Computed values

RbTbZnTe3 in Cmcm, #63 | r2SCAN+rVV10 | one-dimensional rms displacement of Rb atoms at 0 K: 0.057 Å | one-dimensional rms displacement of Tb atoms at 0 K: 0.039 Å | one-dimensional rms displacement of Zn atoms at 0 K: 0.052 Å | one-dimensional rms displacement of Te atoms at 0 K: 0.041 Å
LaAuO3 in Pbcm, #57 | r²SCAN | one-dimensional rms displacement of La atoms at 0 K: 0.033 Å | one-dimensional rms displacement of Au atoms at 0 K: 0.029 Å | one-dimensional rms displacement of O atoms at 0 K: 0.056 Å